Computed values

Q: What does CHGNet 0.3.0 (machine-learned potential) give for Ga3AlN4 (I-42m) (-4.5% uniaxial strain along [001], other dimensions held)?
A: The energy relative to the unstrained cell is 18.14 meV/atom and the uniaxial stress, positive in tension is -11.08 GPa.

Task: estimate the r2SCAN+D3(BJ) result for Ga2TaAsO8 (Cmmm).
Answer: lowest optical phonon at the zone centre (negative if imaginary) -64.73 cm⁻¹, mean electronic relative permittivity 4.541 and long-wavelength refractive index (mean over directions) 2.131

Q: What does PBEsol give for PbLaZnNbO6 (R3)?
A: The lowest optical phonon at the zone centre (negative if imaginary) is 83.08 cm⁻¹, the mean electronic relative permittivity is 5.968, the long-wavelength refractive index (mean over directions) is 2.443 and the birefringence (extraordinary less ordinary index) is -0.016.

Q: What does HSE06 give for LuCuO2 (R-3m)?
A: The volume is 14.7 Å³/atom.

Q: What does HSE06 give for PbAg2SiS3Se (P1)?
A: The formation energy is -0.49 eV/atom.

Task: estimate the LDA result for HgZn3S3Se (P3m1).
Answer: hole mass (harmonic mean over directions) 0.285 m_e

Task: estimate the r2SCAN result for Rh2CdHg3 (Cmmm) (-3% uniaxial strain along [010]).
Answer: lowest optical phonon at the zone centre (negative if imaginary) 63.35 cm⁻¹

Q: What does LDA give for Ag2Al2S3O (Pc)?
A: The volume is 17.9 Å³/atom.

Task: estimate the PBEsol result for Al3PO7 (R3m).
Answer: hole mass (harmonic mean over directions) 2.776 m_e, shear modulus (Hill average) 88.10 GPa, Young's modulus (Hill average) 226.8 GPa, elastic constant C11 285.0 GPa, elastic constant C12 114.1 GPa and elastic constant C13 120.2 GPa

Task: estimate the WC result for Zn2PtAg (P4/mmm) (remark: without LO-TO splitting).
Answer: highest zone-center phonon frequency 220 cm-1

Q: What does M06-HF give for NaLiSc2Te4 (I-4) (on the lattice of NaLiGa2Te4)?
A: The calculated band gap is 7.36 eV.

Task: estimate the PET-OMat-S (machine-learned potential) result for Cs4TlICl4 (I4/m).
Answer: volume 45.2 Å³/atom

Task: estimate the PBEsol result for Zn3S2Te (P3m1) (ε_biax = -1.5% in the (0001) plane).
Answer: energy relative to the unstrained cell 4.994 meV/atom and mean in-plane stress, positive in tension -2.070 GPa

Task: estimate the LDA result for AlAs (P42/mnm) (-3.6% uniaxial strain along [110]).
Answer: energy relative to the unstrained cell 6.513 meV/atom and uniaxial stress, positive in tension -2.353 GPa

Q: What does HSE06 give for ZnInGaGeN4 (Pm)?
A: The calculated band gap is 1.15 eV.

Q: What does HSE06 give for Ge4CuSSe4 (R3m)?
A: The calculated band gap is 0.00 eV.